PET-OMat-S (machine-learned potential) gives NbCu2Al [P63/mmc] an elastic constant C44 of 63.73 GPa, a Poisson's ratio (Hill average) of 0.321, a longitudinal speed of sound in a polycrystal of 5.676 km/s, a transverse speed of sound in a polycrystal of 2.917 km/s and an elastic Debye temperature of 398.9 K. PET-OMat-S (machine-learned potential) predicts that K2GaH5 [P4/mmm] has an elastic constant C44 of 12.85 GPa, a Poisson's ratio (Hill average) of 0.230, a longitudinal speed of sound in a polycrystal of 4.176 km/s, a transverse speed of sound in a polycrystal of 2.474 km/s and an elastic Debye temperature of 324.8 K. PET-OMat-S (machine-learned potential) gives Nb4Mo2C3 [P3m1] an elastic constant C44 of 74.12 GPa, a Poisson's ratio (Hill average) of 0.310, a longitudinal speed of sound in a polycrystal of 6.652 km/s, a transverse speed of sound in a polycrystal of 3.491 km/s and an elastic Debye temperature of 485.9 K. SevenNet-l3i5 (machine-learned potential) predicts that Fe4Ir3Ni [I4/mmm] (remark: not the ground state; doubtful: it relaxed to a cell whose proportions differ from the given one's by over 8%) has an elastic constant C44 of 109.6 GPa, a Poisson's ratio (Hill average) of 0.359, a longitudinal speed of sound in a polycrystal of 4.046 km/s, a transverse speed of sound in a polycrystal of 1.899 km/s and an elastic Debye temperature of 268.2 K. SevenNet-0 (machine-learned potential) predicts that WNbSi4C6 [P3m1] has an elastic constant C44 of 63.03 GPa, a Poisson's ratio (Hill average) of 0.331, a longitudinal speed of sound in a polycrystal of 7.504 km/s, a transverse speed of sound in a polycrystal of 3.768 km/s and an elastic Debye temperature of 558.1 K. HSE gives HfAgSi2 [P4/nmm] an elastic constant C44 of 82.08 GPa, a Poisson's ratio (Hill average) of 0.254, a longitudinal speed of sound in a polycrystal of 5.201 km/s, a transverse speed of sound in a polycrystal of 2.986 km/s and an elastic Debye temperature of 386.5 K. PET-OMat-S (machine-learned potential) gives TiNb2Sn [P42/mmc] (remark: doubtful: the cell is unstable against strain in DFT) an elastic constant C44 of 28.26 GPa, a Poisson's ratio (Hill average) of 0.413, a longitudinal speed of sound in a polycrystal of 4.651 km/s, a transverse speed of sound in a polycrystal of 1.791 km/s and an elastic Debye temperature of 227.9 K. PET-OMat-S (machine-learned potential) predicts that Sr3Al [P4/mmm] has an elastic constant C44 of 12.19 GPa, a Poisson's ratio (Hill average) of 0.243, a longitudinal speed of sound in a polycrystal of 3.260 km/s, a transverse speed of sound in a polycrystal of 1.899 km/s and an elastic Debye temperature of 179.7 K. EAM (force field) gives TaAg5 [P-62m] an elastic constant C44 of 17.48 GPa, a Poisson's ratio (Hill average) of 0.402, a longitudinal speed of sound in a polycrystal of 3.328 km/s, a transverse speed of sound in a polycrystal of 1.348 km/s and an elastic Debye temperature of 175.6 K. PET-OMat-S (machine-learned potential) gives SnAg3Au3In5 [P3m1] an elastic constant C44 of 16.70 GPa, a Poisson's ratio (Hill average) of 0.373, a longitudinal speed of sound in a polycrystal of 2.902 km/s, a transverse speed of sound in a polycrystal of 1.304 km/s and an elastic Debye temperature of 152.2 K. PET-OMat-S (machine-learned potential) gives NbMoF6 [P4/mmm] an elastic constant C44 of 6.04 GPa and a Poisson's ratio (Hill average) of 0.355. SevenNet-l3i5 (machine-learned potential) gives BaPbRhGe2 [I4mm] an elastic constant C44 of 16.23 GPa, a Poisson's ratio (Hill average) of 0.377, a longitudinal speed of sound in a polycrystal of 3.324 km/s, a transverse speed of sound in a polycrystal of 1.477 km/s and an elastic Debye temperature of 170.3 K.